the reaction RhHF5* + H* → RhF5* + H2* on Rh(111) / rev-vdW-DF2 (remark: this method missed its lab check; the path's real top is probably higher; probably too high; only an estimate, as no saddle converged) / E_act vs. separately adsorbed reactants: 0.41 eV